r2SCAN+rVV10 gives the etch step (*O)SiF3 + HF(g) + HF(g) → *OH + HF(g) + SiF4(g) (HF breaking the last Si-O back bond, with a second HF as the proton's relay; once the site has reacted with 2 HF) on amorphous SiO₂ surface with an OH density of 4.1 nm⁻² (four-coordinate silicon site, initial bond distances 1.56, 1.57 and 1.57 Å to fluorine and 1.60 Å to oxygen, 1.45 nm² cell) (remark: not checked against measurements; a better way to the gas may need less; one patch of a glass that a learned potential made; one site of one small amorphous model; the surface is metastable, as it has a lower form) an energy change on desorption of both gaseous products of 0.88 eV.
RPBE//r2SCAN+rVV10 gives the etch step *Hf + *OH + HCl(g) + H2O(g) → *Hf-Cl + H2O(g) + H2O(g) (HCl turning OH into H2O, with H2O as the proton's relay) on hydroxylated monoclinic HfO₂(-111) (2.3 terminal OH nm⁻², 2.3 bridging OH nm⁻²) (1.31 nm² supercell) (remark: not checked against measurements; a better way to the gas may need less) an energy change on desorption of both gaseous products of 1.27 eV.